polar orthorhombic Hf0.5Zr0.5O2 (Pca2₁) with N on 3.12% of anion sites, charge-compensated by vacancies on 1.56% of O sites, zero external stress, random alloy modelled by one Hf16Zr16O61N2 SQS / r²SCAN (remark: not checked against measurements) / mean optical dielectric constant: 4.95